Calculated properties

reactant adduct in the vapor-phase ligand-exchange step AlH(CH3)2 + BH3 → AlH2(CH3) + BH2CH3, 2S+1 = 1 / PBE0-D3(BJ)//ωB97X-D3(BJ) (remark: not checked against measurements) / ΔH_298 with respect to the isolated reactants -190.2 kJ mol⁻¹
the product complex of the gas-phase ligand exchange RhCl3 + AlI3 → RhCl2I + AlClI2, singlet / PBE0-D3(BJ)//ωB97X-D3(BJ) (remark: not checked against measurements; a ground state's spin is unsure) / ΔH_298 with respect to the isolated reactants -268.8 kJ mol⁻¹